First-principles data

| Formula | Space group | Theory | Calculated bandgap energy [eV] |
|---|---|---|---|
| triclinic RhGa₂CuS₅ | P1 | r2SCAN+rVV10 | 1.1 |
| orthorhombic MgCa₂S₃ | Pnma | DFT (r2SCAN) | 3.0 |